bare amorphous InGaZnO$_4$ substrate, surface Zn atom (bonded to 3 O, and to Cl of the adsorbate; 1.6 Å below the adsorbate-free surface's top heavy atom) beside intact adsorbed TaCl5, coverage = 0.86/nm2 | r2SCAN on r2SCAN+rVV10 geometries (remark: one small patch, and a learned potential made the glass; partly dissociated, with a bond stretched by over 18%; a bond of the surface opens) | initial-state Bader charge of Zn (no core hole) 1.28 e | Q$_{Bader}$ of Zn (final state, incl. core-hole charge) 1.86 e